formula & symmetry & system & theory & remark & result & measured \\
\hline
Ca$_{2}$LuTaO$_{6}$ & Pc & - & DFT (r2SCAN) & without LO-TO splitting & highest Γ-point phonon frequency 753 1/cm & - \\
carborundum & R3m & - & HSE06+D3 & - & calculated min. direct gap 4.20 eV; density 3.31 g cm⁻³; ΔE vs. competing phases -351 meV/atom & SiC (3C, F-43m): smallest direct gap = 6.0 eV (298 K); SiC (α, P63mc): density = 3.15 g/cm³ (single crystal, whisker) \\
LiAgAlBS4 & I-4 & (101) surface & DFT (r2SCAN) & - & surface energy σ 0.39 J/m^2 & - \\
BeSiN2 & Pca21 & - & G₀W₀@r2SCAN & - & calculated lowest direct energy gap at the G0W0 level including spin–orbit interaction 8.03 eV; calculated G0W0+SOC direct–fundamental gap difference 0.37 eV & - \\
cerium disilicide & I4$_{1}$/amd & - & DFT (r2SCAN) & - & density 5.34 g cm⁻³; ΔE vs. competing phases -15 meV/atom; cohesive energy E$_{c}$ 5.11 eV/atom; density of states at the Fermi level 0.71 per eV per atom & density = 5.31 g/cm³ (tetragonal, 298 K) \\
gallium(III) selenate & R$\bar{3}$ & - & DFT (r2SCAN) & - & formation energy -1.04 eV/atom & Ga2(SeO4)3 (phase not stated): formation enthalpy = -472.8 kcal/mol (298 K) \\
Si$_{4}$C$_{4}$F & P$\bar{3}$m1 & - & r2SCAN+rVV10 & - & calculated E$_{g}$ 1.05 eV & - \\
MoO3 & Ama2 & - & hybrid DFT (HSE06) & - & calculated E$_{g}$ 3.55 eV & MoO3 (Pnma): band gap = 2.9 eV \\
Ca2ThN2 & R-3m & - & r2SCAN+rVV10 & - & magnetic moment per atom 0.00 μ_B/atom & - \\
Y$_{3}$MoO$_{7}$ & C222$_{1}$ & - & r2SCAN+U & - & calculated min. direct gap 1.12 eV; calculated band gap with SOC 1.07 eV & - \\
TlBa$_{4}$InTa$_{2}$O$_{12}$ & I4$_{1}$/a & - & hybrid DFT (HSE06) & - & calculated band gap with SOC 4.24 eV & - \\
tulameenite (FePt$_{2}$Cu) & - & - & DFT (r2SCAN) & - & shear modulus μ 87 GPa; E-modulus 232 GPa & - \\
Ba$_{9}$Sc$_{2}$Hf$_{6}$O$_{23}$F$_{2}$ & I4/mmm & - & DFT (r2SCAN) & - & shear modulus μ 80 GPa; E-modulus 202 GPa & - \\
MnCoAl2 & R-3m & neutral Mn vacancy & DFT (r2SCAN) & - & total magnetic moment change ΔM upon vacancy formation 0.40 Bohr magnetons & - \\
HfSnS$_{3}$ & P2$_{1}$/m & - & r2SCAN+rVV10 & - & shear modulus μ 15 GPa; E-modulus 38 GPa & - \\
Hf$_{2}$In & P6$_{3}$/mmc & - & DFT (r2SCAN) & - & bulk modulus K 114 GPa & - \\
AgCdZnAlS4 & I-4 & - & r2SCAN+rVV10 & - & density 4.27 g cm⁻³; ΔE vs. competing phases 6 meV/atom; cohesive energy E$_{c}$ 3.66 eV/atom & - \\
arsenic anhydride & C2/c & - & hybrid DFT (HSE06) & - & calculated E$_{g}$ 3.89 eV & - \\
Ca$_{3}$MgO$_{4}$ & Pm$\bar{3}$m & - & hybrid DFT (HSE06) & - & calculated min. direct gap 5.02 eV & - \\
Ni5Cu6Ga & P63 & - & DFT (r2SCAN) & the magnetic order is undecided & largest atomic magnetic moment 0.47 Bohr magnetons; magnetic polarization J 0.12 T; Fermi-level spin polarization magnitude 34 %; energy change from FM to the most stable non-FM ordering 1 meV per magnetic atom & - \\
Co$_{2}$FeTl & Cmcm & - & DFT (r2SCAN) & - & bulk modulus K 105 GPa & - \\
Cs3SbO4 & Pnma & - & r2SCAN+rVV10 & - & formation energy -1.77 eV/atom & - \\
BaIn$_{2}$SiSe$_{6}$ & I422 & - & HSE06+D3 & - & magnetic moment per atom 0.00 μ_B/atom & - \\
tetragonal barium tin tetrafluoride & - & - & DD-r2SCANH with spin-orbit coupling & - & calculated E$_{g}$ 6.06 eV & - \\